DFT results

[r2SCAN+rVV10 on rescaled r2SCAN geometries] molybdenum (Mo) (Im-3m), S–vacancy complex, sulfur with 13 Mo in its first coordination shell (remark: not checked against measurements): binding energy of interstitial sulfur to the vacancy excluding ZPE (positive for attraction) = 5.88 eV, energy released when the vacancy captures an interstitial S atom (positive if exothermic, with r²SCAN zero-point correction) = 5.93 eV
[RPBE//r2SCAN+rVV10] chlorinated monoclinic HfO2(-111), with 9.2 Cl per nm², reaction HfH3* + Cl* + H2(g) → HfH4* + HCl(g) at a top Hf atom (originally bonded to 4 O and 3 Cl), 1.31 nm² cell (remark: not checked against measurements; includes the strain of a crowded layer; may include a rearrangement of the surface): reaction energy ΔE for taking up the ligand = 1.30 eV
[ωB97M-V//ωB97X-D3(BJ)] GeH(CF3)⁺ → H⁺ + Ge(CF3) in the gas phase (remark: not checked against measurements): ΔE_diss(0 K) = 6.94 eV
[ωB97X-D3(BJ)] gaseous Zn(NHMe), name: (methylamido)zinc: Hirshfeld atomic charge of Zn = 0.28 e, Hirshfeld charge on the methylamido ligand = -0.28 e, Hirshfeld spin population on the Zn atom = 0.83, Hirshfeld spin population on the methylamido ligand = 0.17